wurtzite AlN (space group P63mc), Li on Al's site next to Ti on Al's site, charge -2, spin 1/2, about Cs symmetry / PBEsol on HSE06 geometries / total spin population on the Al atoms: 0.10 electrons / total spin population on the Li atoms: 0.01 electrons / total spin population on the N atoms: 0.10 electrons / total spin population on the Ti atoms: 0.79 electrons
Ta substituting for Al at the (112)[1-10] symmetric tilt grain boundary in θ-CuAl2, substituting for Al 3.1 Å from the boundary plane, one solute atom per 0.83 nm² / r2SCAN meta-GGA (remark: not checked against measurements) / energy of the segregated solute minus that of the solute on a substitutional site in bulk CuAl2: -0.17 eV
clean (2 × 1) Si(001) surface, band of the Si-H stretch of SiH bonded to Ge and two Si (one mode per cell) at the reacting site after the step SiHCl3(g) → SiCl3* + H* (at the two atoms of one dimer (bare Si and bare Ge)), 2.4 nm² cell / rev-vdW-DF2 (remark: not checked against measurements; the product may have lower forms) / infrared intensity per cell for polarization perpendicular to the surface: 7.9 km/mol
polar orthorhombic hafnium oxide (space group Pca2_1), hydrogen–nitrogen defect pair (H_i–N_O), charge +1, spin 1/2, on the O site with 3 Hf at a mean 2.10 Å, about C1 symmetry, nucleus: Hf with 6 O at 2.05 to 2.20 Å, 1 N at 2.13 Å and 1 H at 2.56 Å, 2.13 Å from the atom with the most spin / PBEsol on HSE06 geometries (remark: this charge is never the stable one; the electron may be partly the host's own; the isotropic part lacks core polarization) / isotropic hyperfine coupling constant of ¹⁷⁷Hf: -14.6 MHz / dipolar ¹⁷⁷Hf hyperfine coupling constant T (A∥ = a_iso + 2T): 1.45 MHz
amorphous InGaO_x (In/Ga = 1/1), O atom (bonded to 2 In and 1 Ga; 3.19 Å from the defect) at interstitial H (charge -1; as H on metal; nearest metals Ga at 1.6 Å, In at 2.0 Å, Ga at 2.7 Å, In at 2.7 Å and Ga at 3.3 Å) / r2SCAN meta-GGA (remark: not checked against measurements; a learned potential made the glass; usually not the lowest form at this charge; without the cell's charged background, about 0.2 eV higher per unit of positive charge; with the core hole its sign may differ) / initial-state O 1s core-level binding energy shift relative to the O average in the defect-free film: -0.13 eV / initial-state O 1s core-level binding energy shift relative to the same atom in the defect-free structure: 0.14 eV
gas-phase dissociative electron attachment e⁻ + PH(NEtMe)2 → PH(NEtMe) + NEtMe⁻ / r2SCAN-D4//ωB97X-D3(BJ) (remark: not checked against measurements) / minimum energy thermochemically required for the reaction at 0 K: 1.99 eV
CH3N(CH3)CH2CHNCH3 adsorbed on the Al-terminated Ni2Al3(10-11) surface / optB88-vdW//rev-vdW-DF2 (remark: the same calculation in rev-vdW-DF2 missed its lab check on binding energies) / harmonic-oscillator adsorption free energy at 10 Pa, 200 °C: -1.60 eV / harmonic-oscillator adsorption free energy at 10 Pa, 300 °C: -1.28 eV / harmonic-oscillator adsorption free energy at 10 Pa, 400 °C: -0.96 eV
corundum (alumina), interstitial silicon atom, charge +2 / HSE06 hybrid DFT / on-site IFC of Si (softest axis): 39.7 eV/Å² / on-site force constant of Si along the intermediate principal axis: 40.2 eV/Å² / Si self-force constant along the stiffest principal axis: 40.2 eV/Å²